Calculated properties

DFT (PBEsol) predicts that a (10-10) slab of Ti₃Pd₃Ge₂Si (~11 Å thick, indexed on the ordered crystal's axes, outermost Ge replaced by Sn) has a density of states within about 0.2 eV of the Fermi energy of 0.857 states/eV per atom, a spin polarization ratio near the Fermi energy of 17.07 % and a maximum atom-resolved spin moment of 0.655 μB. r2SCAN+rVV10 predicts that BaIrNiSi₂ (space group I-4m2, tetragonal) has a density of states within about 0.2 eV of the Fermi energy of 0.485 states/eV per atom.